DFT results

compound & symmetry & case & functional & result \\
\hline
ordered In$_{0.5}$Ga$_{0.5}$Se$_{0.25}$S$_{0.75}$ & Pm & - & r²SCAN+SOC & cell volume per atom 29.3 Å³ per atom \\
PtAg3 & Pm-3m & - & LDA & minimum optical phonon frequency ω$_{min}$ at the Γ point (imaginary modes negative) 121.4 cm-1 \\
BaWAs$_{3}$ & C2/m & at a pressure of 4.5 GPa & PBEsol & cell volume per atom 25.5 Å³ per atom \\
CsRbK2Au2P2 & Pm & - & MS2 & formation energy per atom -0.43 eV/atom \\
K$_{2}$Ba$_{2}$BiSb & P$\bar{4}$m2 & (100) biaxial strain, ε = -0.75% & CHGNet 0.3.0+D3(BJ) (machine-learned potential) & strain energy per atom 0.166 meV atom⁻¹; average in-plane stress (tensile positive) -0.088 GPa \\
ZrS$_{2}$ & Fd$\bar{3}$m & - & LDA & cell volume per atom 21.8 Å³ per atom \\
ScGe$_{2}$ & Cmcm & - & PBEsol+SOC & average DOS within approximately ±0.2 eV of the Fermi level 0.413 states/eV per atom \\
CaPdCl$_{5}$ & C2/c & - & r2SCAN & minimum optical phonon frequency ω$_{min}$ at the Γ point (imaginary modes negative) -99.73 cm-1 \\